First-principles data

1. Mg5 Mn2 O8 (Immm): r2SCAN+U net magnetization 0.00 Bohr magnetons per atom
2. F5 Fe1 O1 V1 (P2$_1$): DFT (PBE) net magnetization 0.50 Bohr magnetons per atom
3. In2 Pd6 Si1 (P$\bar{6}$2m): r2SCAN meta-GGA net magnetization 0.00 Bohr magnetons per atom
4. As2 Ca5 Ge1 (Cmcm): r2SCAN+rVV10 net magnetization 0.00 Bohr magnetons per atom
5. KCo3O6 (C2): r2SCAN+U net magnetization 0.00 Bohr magnetons per atom
6. silver(II) fluoride (AgF$_2$) (Pbca): HSE06 hybrid DFT net magnetization 0.00 Bohr magnetons per atom
7. Lu3 Pt5 Sc1 (P$\bar{6}$2m): DFT (PBE) net magnetization 0.00 Bohr magnetons per atom
8. Co1 O4 Rh1 (Fdd2): r2SCAN meta-GGA net magnetization 0.32 Bohr magnetons per atom
9. PbF3 (R-3): DFT (PBE) net magnetization 0.00 Bohr magnetons per atom
10. Au4 Ir1 Zn5 (P4mm): r2SCAN meta-GGA net magnetization 0.00 Bohr magnetons per atom
11. Mn(ClO4)2 (R-3): r2SCAN+U net magnetization 0.00 Bohr magnetons per atom
12. VS2Br2 (C2/m): r2SCAN+rVV10 net magnetization 0.20 Bohr magnetons per atom
13. Al4 Ni1 Y1 (Cmcm): DFT (PBE) net magnetization 0.00 Bohr magnetons per atom
14. BeAlP2 (I-42d): r2SCAN meta-GGA net magnetization 0.00 Bohr magnetons per atom
15. Ir1 Pa1 Se4 (P2/m): r2SCAN meta-GGA net magnetization 0.00 Bohr magnetons per atom
16. Mn3FeB4 (Pm): DFT (PBE) net magnetization 0.89 Bohr magnetons per atom
17. ZrB (Cmcm): r2SCAN meta-GGA net magnetization 0.12 Bohr magnetons per atom
18. H1 Mn2 O4 (Pmc2$_1$): r2SCAN+U net magnetization 0.00 Bohr magnetons per atom
19. Ca1 Ir2 Si2 (I4/mmm): r2SCAN meta-GGA net magnetization 0.00 Bohr magnetons per atom
20. (C$_4$H$_4$N$_2$)(I$_2$) (P$\bar{1}$): r2SCAN+rVV10 net magnetization 0.00 Bohr magnetons per atom
21. Fr3AlCl6 (Pbcm): r2SCAN+rVV10 net magnetization 0.00 Bohr magnetons per atom
22. As1 Fe7 (I4/mmm): r2SCAN meta-GGA net magnetization 2.35 Bohr magnetons per atom
23. L21 Mn$_2$TiAl: r2SCAN meta-GGA net magnetization 0.82 Bohr magnetons per atom
24. Ir1 K2 O4 (I4/mmm): r2SCAN meta-GGA (remark: the magnetic order is undecided) net magnetization 0.33 Bohr magnetons per atom
25. Fe6 N4 O8 Sr5 (C2): r2SCAN meta-GGA net magnetization 0.00 Bohr magnetons per atom
26. Co3 Th1 Zn2 (P6/mmm): r2SCAN meta-GGA net magnetization 0.00 Bohr magnetons per atom
27. As2 Gd1 Pd3 (C2/m): r2SCAN meta-GGA (remark: the magnetic order is undecided) net magnetization 0.00 Bohr magnetons per atom
28. As2 Ba1 Sn2 (P$\bar{3}$m1): r2SCAN meta-GGA net magnetization 0.00 Bohr magnetons per atom
29. Nb2O2BrF5 (P1): r2SCAN+rVV10 net magnetization 0.00 Bohr magnetons per atom
30. Pd1 Sb2 Ti6 (P$\bar{6}$2m): r2SCAN meta-GGA net magnetization 0.00 Bohr magnetons per atom
31. Al5 Co2 (P6$_3$/mmc): r2SCAN meta-GGA net magnetization 0.00 Bohr magnetons per atom
32. Al1 C2 Cs1 O6 (R$\bar{3}$c): r2SCAN meta-GGA net magnetization 0.00 Bohr magnetons per atom